compound, space group, case, functional, result
AlGaPAs, "P-4m2, #115", -, PBEsol, lattice parameter a 3.932 angstrom; unit-cell edge length c 11.12 angstrom; mass density 3.912 g/cm3; average nearest-neighbour interatomic distance 2.394 angstrom
CrMoN2, "Pmm2, #25", +2% (001) biaxial strain, PBE, longest center-to-vertex distance in the Cr coordination polyhedron 2.123 angstrom; strain perpendicular to the (001) plane -1.097 %
Ga2Sb2SeS2Te3, -, isolated sheet, LDA, electron work function 5.31 eV
Co2GaAl, "P4/mmm, #123", +2% (110) biaxial strain, AM05, calculated electronic band gap 0.00 eV